DFT results

Ca2IrCdN (space group P4/mmm) | r2SCAN | atomic volume 19.6 Å³/atom
YMgIn (space group P63/mmc) | r2SCAN | atomic volume 25.0 Å³/atom
Nb4ZnB (space group P4/mcc) | r2SCAN | atomic volume 15.3 Å³/atom
Fr5KBr6 (space group C2/m) | r²SCAN+rVV10 | atomic volume 47.2 Å³/atom